{"compound": "InGaZnO4", "space_group": "P2/m", "system": "interstitial H next to interstitial O, Ga and Zn ordered in rows, charge -1, atom: Ga with 6 O at 1.92 to 2.11 Å, 1.9 Å from the defect", "method": "PBEsol ΔSCF on r2SCAN geometries", "remark": "such values missed their lab check, which had only other elements", "Ga 2p core-level binding energy shift from the defect-free crystal [eV]": -0.66}